Within r²SCAN+rVV10, an As-on-Se substitution (next to 3 Cu and 1 Mn) in tetragonal Cu6MnWSe8 (P-4m2) (1 in 16) is found to have a net spin moment of the cell of 5 μB and a largest spin moment on one atom of 3.542 μB.

The (11-20) surface of La6Co2Pd (P-31m) (7.0 Å film) was studied in HSE12s (remark: doubtful: it includes the strain energy of another functional's geometry), where its surface energy equals 0.8 J/m².

Within HISS, tetragonal Ti3GaC (1 0 0) (P4/mbm) (11.6 Å film) (remark: doubtful: it includes the strain energy of another functional's geometry) is found to have a surface energy of 2.5 J/m².

Within LDA, monoclinic GeSSe (P2_1/c) is found to have a calculated band gap of 1.9 eV.